CaPdCuAs₂ [I4̄m2] by r2SCAN → As 4p electron count per atom (filled states) 4.0, occupied As 4p band centre relative to E_F -4.13 eV
LaNbO₃(TeO₃) [P1̄] by r2SCAN → La 5d electron count per atom (filled states) 1.1, centre of gravity of the occupied La 5d states with respect to the top of the valence band -3.00 eV, La 4f electron count per atom (filled states) 0.2, centre of gravity of the occupied La 4f states with respect to the top of the valence band -2.05 eV, Nb 4d electron count per atom (filled states) 2.6, centre of gravity of the occupied Nb 4d states with respect to the top of the valence band -3.31 eV
VNi₃Al₂ [P4/mmm] by r2SCAN → V 3d electron count per atom (filled states) 3.9, occupied V 3d band centre relative to E_F -2.08 eV, Ni 3d electron count per atom (filled states) 8.9, occupied Ni 3d band centre relative to E_F -2.55 eV, Al 3p electron count per atom (filled states) 2.5, occupied Al 3p band centre relative to E_F -4.53 eV
Ce₄ReBr₅ [C2/m] by r2SCAN+U → Br 4p electron count per atom (filled states) 5.3, occupied Br 4p band centre relative to E_F -5.25 eV
WC-type vanadium(III) nitride by r2SCAN → V 3d electron count per atom (filled states) 3.5, occupied V 3d band centre relative to E_F -2.86 eV, N 2p electron count per atom (filled states) 4.1, occupied N 2p band centre relative to E_F -4.99 eV
YSc₂Zn₂ [P4/mbm] by r2SCAN → Y 4d electron count per atom (filled states) 2.4, occupied Y 4d band centre relative to E_F -1.18 eV, Sc 3d electron count per atom (filled states) 2.0, occupied Sc 3d band centre relative to E_F -1.16 eV, Zn 3d electron count per atom (filled states) 9.9, occupied Zn 3d band centre relative to E_F -7.16 eV
rubidium orthoborate (Rb₃BO₃) [P2₁/c] by r2SCAN → Rb 4p electron count per atom (filled states) 5.9, centre of gravity of the occupied Rb 4p states with respect to the top of the valence band -10.55 eV, B 2p electron count per atom (filled states) 1.1, centre of gravity of the occupied B 2p states with respect to the top of the valence band -3.61 eV, O 2p electron count per atom (filled states) 5.2, centre of gravity of the occupied O 2p states with respect to the top of the valence band -2.05 eV
La₆CoPdPt₂ [R3] by r2SCAN → La 5d electron count per atom (filled states) 2.1, occupied La 5d band centre relative to E_F -1.96 eV, La 4f electron count per atom (filled states) 0.2, occupied La 4f band centre relative to E_F -2.00 eV, Co 3d electron count per atom (filled states) 8.0, occupied Co 3d band centre relative to E_F -1.54 eV
GdLuCu₂O₂Te₂ [P4mm] by r2SCAN → Te 5s electron count per atom (filled states) 1.7, centre of gravity of the occupied Te 5s states with respect to the top of the valence band -11.94 eV, Te 5p electron count per atom (filled states) 4.8, centre of gravity of the occupied Te 5p states with respect to the top of the valence band -3.44 eV
Ba₄In₂O [P2₁/m] by r2SCAN → Ba 5p electron count per atom (filled states) 5.9, occupied Ba 5p band centre relative to E_F -14.18 eV, In 5s electron count per atom (filled states) 1.5, occupied In 5s band centre relative to E_F -4.92 eV, In 5p electron count per atom (filled states) 3.0, occupied In 5p band centre relative to E_F -0.81 eV
Ba₂NCl [R3̄m] by r2SCAN+rVV10 → Ba 5p electron count per atom (filled states) 5.9, centre of gravity of the occupied Ba 5p states with respect to the top of the valence band -12.60 eV, N 2p electron count per atom (filled states) 4.8, centre of gravity of the occupied N 2p states with respect to the top of the valence band -0.48 eV, Cl 3p electron count per atom (filled states) 5.7, centre of gravity of the occupied Cl 3p states with respect to the top of the valence band -4.76 eV
Ca₃Mg₄Sn₄ [Immm] by r2SCAN → Sn 5s electron count per atom (filled states) 1.7, occupied Sn 5s band centre relative to E_F -7.72 eV, Sn 5p electron count per atom (filled states) 4.3, occupied Sn 5p band centre relative to E_F -2.34 eV
C₂H₁₂Cl₄N₆Zn [P1̄] by r2SCAN+rVV10 → H 1s electron count per atom (filled states) 0.5, centre of gravity of the occupied H 1s states with respect to the top of the valence band -7.25 eV, Cl 3p electron count per atom (filled states) 5.7, centre of gravity of the occupied Cl 3p states with respect to the top of the valence band -1.11 eV
C₁₇H₁₃N₃O [P1̄] by r2SCAN+rVV10 → C 2p electron count per atom (filled states) 2.7, centre of gravity of the occupied C 2p states with respect to the top of the valence band -5.49 eV, H 1s electron count per atom (filled states) 0.7, centre of gravity of the occupied H 1s states with respect to the top of the valence band -6.77 eV, O 2p electron count per atom (filled states) 4.1, centre of gravity of the occupied O 2p states with respect to the top of the valence band -5.35 eV
La₆Ga₂N [C2/m] by r2SCAN → La 5d electron count per atom (filled states) 2.0, occupied La 5d band centre relative to E_F -1.43 eV, La 4f electron count per atom (filled states) 0.2, occupied La 4f band centre relative to E_F -1.29 eV, Ga 4s electron count per atom (filled states) 1.3, occupied Ga 4s band centre relative to E_F -5.73 eV
AgCuSe₄ [P2/c] by r2SCAN → Ag 4d electron count per atom (filled states) 9.8, occupied Ag 4d band centre relative to E_F -3.96 eV, Cu 3d electron count per atom (filled states) 9.5, occupied Cu 3d band centre relative to E_F -3.45 eV, Se 4p electron count per atom (filled states) 4.3, occupied Se 4p band centre relative to E_F -3.45 eV